[rev-vdW-DF2] SiH₃SiH(ads) on TiSi(210) (Si-term., b < c < a): shortest adsorbate-surface Si-Si bond length = 2.38 Å, shortest Si–Ti bond length between adsorbate and surface = 2.51 Å, shortest H–Ti bond length between adsorbate and surface = 1.88 Å, longest Si-H bond length in the adsorbate = 1.63 Å, Si-Si bond length of the adsorbed species = 2.66 Å